DFT results

formula, space group, system, method, result
Bi2Pt2MgLu, "P-4m2, No. 115", -, "r2SCAN+rVV10, with independent particles", "k_film(193 nm) 2.36; film refractive index at 193 nm 1.87; layer thickness d (OD = 3, λ = 193 nm) 45 nm"
RbTlIn2Se4, P4/nbm, temperature: 300, "derived from AMSET without the carriers' screening of phonons (r2SCAN's bands fitted to HSE06's, with spin-orbit coupling), and from the phonons' Boltzmann equation (r2SCAN+rVV10)", "figure of merit zT at 600 K and optimal electron doping, with κl scaled from its 300 K value 0.46"
WSe2, "C2/m, No. 12", -, r2SCAN+rVV10, net magnetic moment μ 0.00 μ_B/atom
CuMgSi, "P6_3/mmc, No. 194", -, r2SCAN meta-GGA, ΔHf -0.09 eV atom⁻¹
Zr3MgN, "Pm-3m, No. 221", -, r2SCAN meta-GGA, "phonon-limited resistivity at room temperature along the most conductive direction (r2SCAN, with any spin-orbit correction) 33.14 micro-ohm cm"
HgLi2SiSe4, "Pmn2_1, No. 31", -, r2SCAN+rVV10, ΔHf -0.83 eV atom⁻¹
InZnAgTe3, "Cm, No. 8", -, r2SCAN+rVV10, V/N 31.7 Å^3/atom
AlCuDy, "P-62m, No. 189", -, "phonons alone in r2SCAN, at 300 K", r2SCAN electron mean free path at room temperature 4.7 nm
Ta5Ti3Pb3Ca4O24F3, "P1, No. 1", -, r2SCAN meta-GGA, ΔHf -3.09 eV atom⁻¹
Cs2PdC2, P-3m1, temperature: 300, r2SCAN meta-GGA, "isotopically pure average lattice thermal conductivity at room temperature (r2SCAN, BTE) 4.57 W/m-K; Γ_4ph/Γ_total of heat-carrying phonons at room temperature (r2SCAN, BTE) 16.3 %; Λ50 at room temperature (phonon BTE, r2SCAN) 13.8 nm"
BiIr3TiHf2Sb2, "I-4m2, No. 119", -, r2SCAN meta-GGA, ΔHf -0.88 eV atom⁻¹
Ru3MoB4, "P-6m2, No. 187", -, r2SCAN meta-GGA, net magnetic moment μ 0.00 μ_B/atom
CdHg3Sr2O6, "C2/m, No. 12", -, SCAN, D_calc 7.31 g/cm³
AlMnBaF7, "C2/c, No. 15", (20-3) surface, r2SCAN+U, surface energy γ 0.62 J/m²
Re2B3, R-3m, (01-12) surface, r2SCAN+rVV10, surface energy γ 3.63 J/m²
Ga2Zn3Te4, "Pmm2, No. 25", -, a fit to the RPA's screening (on r2SCAN's bands), range-separation parameter of the model dielectric function 1.15 Å⁻¹
Ti2AgLaO6, "R32, No. 155", -, HSE06 hybrid DFT, calculated direct band gap 3.03 eV
double perovskite MgSr2TeO6, "I4/m, No. 87", (110) surface, r2SCAN meta-GGA, surface energy γ 1.41 J/m²
Ti2KSbO6, "P-3, No. 147", -, r2SCAN meta-GGA, net magnetic moment μ 0.00 μ_B/atom
Sr3Ti2GeB6O18, "P-1, No. 2", -, "HSE06, on the structure from r2SCAN", ion-clamped dielectric constant from the HSE06 hybrid functional 3.29
SnCa2Li6S6, "R-3, No. 148", -, r2SCAN meta-GGA, rigidity modulus 34 GPa; Young's modulus of elasticity 83 GPa
CaYHf2N4, Imma, -, r2SCAN meta-GGA, ΔHf -1.90 eV atom⁻¹
Cu3O4, "Cmmm, No. 65", -, r2SCAN+U, ΔHf -0.53 eV atom⁻¹
Sm8Si4O14Te5Se, I41/amd, -, "r2SCANh, of the electrons alone, at long wavelengths", refractive index n 2.401; double refraction 0.031